{"compound": "cubic tungsten (W)", "space_group": "Im3̄m, no. 229", "system": "under equibiaxial tensile strain in the (100) plane, relaxed along the normal", "method": "r²SCAN", "strain normal to the plane (at 9.5% biaxial strain) [%]": -7.2, "strain normal to the plane (at 10% biaxial strain) [%]": -8.5}
{"compound": "Ti", "space_group": "P63/mmc", "system": "in shear on (10-10) along [-12-10], other stresses relaxed", "method": "r²SCAN", "remark": "in r2SCAN the structure is unstable, or nearly so, even before it's strained", "strain normal to the plane (at 12.2% shear strain) [%]": 3.0, "strain normal to the plane (at 14% shear strain) [%]": 4.1}
{"compound": "Ge", "space_group": "Fd-3m", "system": "ordered alloy with Si on 1 of 8 Ge sites, neutral Ge7Si cell of symmetry P-43m, in shear on (111) along [11-2], other stresses relaxed", "method": "r²SCAN", "strain normal to the plane (at 35% shear strain) [%]": -0.3}
{"compound": "gallium nitride (GaN)", "space_group": "P6₃mc, no. 186", "system": "ordered alloy with Al substituting for 1 of 8 Ga atoms, B4 parent lattice, cell formula Ga₇AlN₈, cell symmetry P3m1, total charge 0, shear plane (101̄0), shear direction [1̄21̄0], all other stresses zero", "method": "r²SCAN", "strain normal to the plane (at 1.4% shear strain) [%]": 0.0, "strain normal to the plane (at 3.5% shear strain) [%]": 0.1, "strain normal to the plane (at 7% shear strain) [%]": 0.4, "strain normal to the plane (at 10.5% shear strain) [%]": 0.8, "strain normal to the plane (at 14% shear strain) [%]": 1.3, "strain normal to the plane (at 17.5% shear strain) [%]": 1.9}
{"compound": "hexagonal silicon nitride (Si₃N₄)", "space_group": "P6₃/m, no. 176", "system": "structure type: β-Si₃N₄, biaxial loading, εxx = εyy > 0, σzz = 0, z ⊥ (0001)", "method": "r²SCAN", "strain normal to the plane (at 0.8% biaxial strain) [%]": -0.3, "strain normal to the plane (at 2% biaxial strain) [%]": -0.7, "strain normal to the plane (at 4% biaxial strain) [%]": -1.2, "strain normal to the plane (at 6% biaxial strain) [%]": -1.6, "strain normal to the plane (at 8% biaxial strain) [%]": -1.9, "strain normal to the plane (at 10% biaxial strain) [%]": -2.2}
{"compound": "aluminum nitride (AlN)", "space_group": "P6₃mc, no. 186", "system": "ordered alloy with Ge substituting for 1 of 8 Al atoms, B4 parent lattice, cell formula Al₇GeN₈, cell symmetry P3m1, total charge 0, shear plane (101̄0), shear direction [1̄21̄0], all other stresses zero", "method": "r²SCAN", "remark": "run without spin, though a magnetic state lies lower at the highest stress", "strain normal to the plane (at 1.4% shear strain) [%]": 0.2, "strain normal to the plane (at 2.4% shear strain) [%]": 0.3, "strain normal to the plane (at 3.5% shear strain) [%]": 0.4, "strain normal to the plane (at 7% shear strain) [%]": 0.7, "strain normal to the plane (at 10.5% shear strain) [%]": 1.2, "strain normal to the plane (at 14% shear strain) [%]": 1.8}
{"compound": "hexagonal tantalum nitride (TaN)", "space_group": "P6̄m2, no. 187", "system": "WC structure, sheared on the (101̄1) plane in the [1̄21̄0] direction, all other stresses zero", "method": "r²SCAN", "strain normal to the plane (at 21% shear strain) [%]": 3.5}
{"compound": "Ir", "space_group": "Fm-3m", "system": "in biaxial tension in (110), equal strains in the plane, free along its normal", "method": "r²SCAN", "strain normal to the plane (at 0.8% biaxial strain) [%]": -0.4, "strain normal to the plane (at 2% biaxial strain) [%]": -1.0, "strain normal to the plane (at 4% biaxial strain) [%]": -1.9, "strain normal to the plane (at 6% biaxial strain) [%]": -2.7}
{"compound": "CoSi2", "space_group": "Fm-3m", "system": "fluorite-type structure, under a constant hydrostatic pressure of 4 GPa, in shear on (001) along [110], other stresses relaxed, stress and strain counted from the hydrostatic state", "method": "r²SCAN", "remark": "past the first instability in r2SCAN", "strain normal to the plane (at 14% shear strain) [%]": -1.5}
{"compound": "rhombohedral lithium tantalate (LiTaO₃)", "space_group": "R3c, no. 161", "system": "LiNbO₃ structure, sheared on the (011̄2) plane in the [011̄1̄] direction, all other stresses zero", "method": "r²SCAN", "strain normal to the plane (at 1.4% shear strain) [%]": 0.1, "strain normal to the plane (at 3.5% shear strain) [%]": 0.1, "strain normal to the plane (at 7% shear strain) [%]": 0.3, "strain normal to the plane (at 10.5% shear strain) [%]": 0.5, "strain normal to the plane (at 12.2% shear strain) [%]": 0.6, "strain normal to the plane (at 14% shear strain) [%]": 0.7}
{"compound": "monoclinic gallium oxide (Ga₂O₃)", "space_group": "C2/m, no. 12", "system": "β-Ga₂O₃ prototype, setting b < c < a, β = 104°, shear in the (100)[001] slip system, other σij = 0", "method": "r²SCAN", "strain normal to the plane (at 1.4% shear strain) [%]": 0.1, "strain normal to the plane (at 3.5% shear strain) [%]": 0.3, "strain normal to the plane (at 7% shear strain) [%]": 0.8, "strain normal to the plane (at 10.5% shear strain) [%]": 1.4, "strain normal to the plane (at 14% shear strain) [%]": 2.3, "strain normal to the plane (at 17.5% shear strain) [%]": 3.3}
{"compound": "silicon (Si)", "space_group": "Fd3̄m, no. 227", "system": "ordered alloy with As substituting for 1 of 8 Si atoms, charge-neutral Si₇As cell with P4̄3m symmetry, sheared on the (111) plane in the [112̄] direction, remaining stresses relaxed to zero", "method": "r²SCAN", "strain normal to the plane (at 1.4% shear strain) [%]": 0.0, "strain normal to the plane (at 3.5% shear strain) [%]": 0.2, "strain normal to the plane (at 7% shear strain) [%]": 0.6, "strain normal to the plane (at 10.5% shear strain) [%]": 0.9, "strain normal to the plane (at 14% shear strain) [%]": 1.2, "strain normal to the plane (at 17.5% shear strain) [%]": 1.3}
{"compound": "hexagonal silicon carbide (SiC)", "space_group": "P6₃mc, no. 186", "system": "4H, biaxial tension, εxx = εyy, σzz = 0, z ⊥ (101̄0)", "method": "r²SCAN", "remark": "past the first instability in r2SCAN", "strain normal to the plane (at 16% biaxial strain) [%]": -3.1, "strain normal to the plane (at 18% biaxial strain) [%]": -3.4, "strain normal to the plane (at 20% biaxial strain) [%]": -3.7, "strain normal to the plane (at 22% biaxial strain) [%]": -4.2, "strain normal to the plane (at 24% biaxial strain) [%]": -4.7}